First-principles data

| Compound | Case | Theory | Remark | Result |
|---|---|---|---|---|
| aqueous-phase F⁻ + SiF3-SiF3 step cleaving the Si-Si bond (cluster representation of silicon) | 3 extra explicit H2O, [etchant] = 1 M, associative pathway | PBE0-D3(BJ)/SMD//B3LYP-D4 | this method missed its lab check | Int4 free energy relative to the separate reactants at 25 °C (bond broken, new group on the centre) -23.8 kJ/mol; relative Gibbs energy of the post-reaction complex (25 °C, separated reactants as zero) -144.0 kJ/mol |
| the aqueous cleavage of the Ge-N bond of GeF3-NHGe(OH)3 (a cluster model of the oxidised surface of a nitride of Ge) by acid hydrolysis with H3O⁺ | 3 further explicit waters, etchant at 1 mol/L, associative path | ωB97M-V/SMD//B3LYP-D4 | this method missed its lab check; probably too high, as the hydronium must stay beside the bond | relative Gibbs energy of intermediate 4 (adduct, 25 °C, separated reactants taken as zero) -39.2 kJ/mol; ΔG of TS5 (Ge–N cleavage) vs. separated reactants at 25 °C 13.5 kJ/mol; relative Gibbs energy of the post-reaction complex (25 °C, separated reactants as zero) -38.1 kJ/mol |
| aqueous-phase scission of the silicon–oxygen bond in Si(OH)F2-OSiH3 (a molecular model for SiO2) by the F⁻ ion | 4 extra explicit H2O, [etchant] = 1 M, associative pathway | ωB97M-V/C-PCM//B3LYP-D4 | this method missed its lab check | relative Gibbs energy of intermediate 4 (adduct, 25 °C, separated reactants taken as zero) 20.4 kJ/mol; ΔG of TS5 (Si–O cleavage) vs. separated reactants at 25 °C 23.2 kJ/mol; relative Gibbs energy of the post-reaction complex (25 °C, separated reactants as zero) -11.9 kJ/mol |
| aqueous cleavage of the Si-N bond of Si(SiH3)2(NH2)-NHSiH3 (a cluster model of silicon-rich nitride) by water (helped by H3PO4) | 3 extra explicit H2O, [etchant] = 1 M, associative pathway | PBE0-D3(BJ)/SMD//B3LYP-D4 | this method missed its lab check | relative Gibbs energy of intermediate 4 (adduct, 25 °C, separated reactants taken as zero) -10.4 kJ/mol; ΔG of TS5 (Si–O cleavage) vs. separated reactants at 25 °C 15.4 kJ/mol; Gibbs energy change from the separated reactants to the fifth intermediate (adduct) at 25 °C -13.0 kJ/mol; relative Gibbs energy of the post-reaction complex (25 °C, separated reactants as zero) -34.3 kJ/mol |